Simulation summary

Compound; Symmetry; Case; Method; Longest Nb bond length in the first coordination shell [Å]; Strain along the (001) plane normal [%]
ordered Ta0.5Nb0.5P; No. 44; +1.5% biaxial strain in the (001) plane; r2SCAN; 2.563; -1.305